Computed values

Calculations on breakdown of SiH(CH3)3* into SiH(CH3)2* and CH3* on an Ir(111) surface carrying a preadsorbed Cl layer of 7.8 atoms per nm² (slab cell with a surface area of 1.03 nm²) with harmonic transition-state theory on rev-vdW-DF2 (remark: this method missed its lab check on clean surfaces' barriers; the saddle has no imaginary mode on a rigid slab; the layer rearranges into a higher form than its reference, and a lower one may exist; the search may have missed a lower arrangement of the layer; the saddle is mainly another motion than the bond's breaking; may be too fast, as any rise to the separated fragments isn't counted) yield a log10 of the forward rate constant in s⁻¹ (200 °C) of -17.3, a log10 of the forward rate constant in s⁻¹ (300 °C) of -12.5, a log10 of the forward rate constant in s⁻¹ (400 °C) of -9.1 and a log10 of the reaction probability per collision from the gas (300 °C, if the layer doesn't block it) of -25.6.
Calculations on the reaction MoCl5* + Zn* → MoCl4* + ZnCl* on Mo(110) precovered with 14.3 Zn per nm² (1.12 nm² cell) with harmonic transition-state theory on RPBE//rev-vdW-DF2 (remark: close to its periodic image, so may depend on the cell's size; the path may rise further; only an estimate, as no saddle converged; may be too fast, as any rise to the separated fragments isn't counted) yield a log10 of the forward rate constant in s⁻¹ (200 °C, per site at unit coverages) of 7.3, a log10 of the forward rate constant in s⁻¹ (300 °C, per site at unit coverages) of 8.1 and a log10 of the forward rate constant in s⁻¹ (400 °C, per site at unit coverages) of 8.6.